Simulation summary

Ca2RhPt3Sn4 (P-4m2, tetragonal) was studied in HSE06 hybrid DFT, where its density of states within about 0.4 eV of the Fermi level equals 0.362 states/eV per atom.

A Mn-for-Cu substitution (Mn_Cu) in ScNiCu (I4mm, tetragonal) (1 in 9) was studied in r2SCAN meta-GGA, where its lattice constant a equals 3.205 Å, its lattice constant c equals 8.428 Å, its mean distance from the doped site to its 14 nearest neighbours equals 2.843 Å and its change in volume per atom equals 1.212 %.

Within DFT (PBEsol), TiGe2 (P21/m) is found to have a bulk modulus of 119 GPa.

An As-for-Sb substitution (As_Sb) (site 4 of 5) in Ga3Al3PSb5 (Pmm2, orthorhombic) (1 in 10) was studied in r2SCAN meta-GGA, where its lattice constant a equals 4.246 Å, its lattice constant b equals 4.247 Å, its lattice constant c equals 18.00 Å, its mean distance from the doped site to its 4 nearest neighbours equals 2.495 Å and its change in volume per atom equals -2.011 %.